Computed values

With r²SCAN, we obtain for tetragonal Cu2BaS2 (I4_1/amd, no. 141) ((001)-plane biaxial strain: -3%, cell clamped out of plane) an energy relative to the unstrained structure of 13.12 meV atom⁻¹ and an average in-plane stress (tensile positive) of -3.023 GPa.
Calculations on orthorhombic SiC (Imm2, no. 44) (+3% (001) biaxial strain) with LDA yield an energy relative to the unstrained structure of 30.23 meV atom⁻¹ and an average in-plane stress (tensile positive) of 13.84 GPa.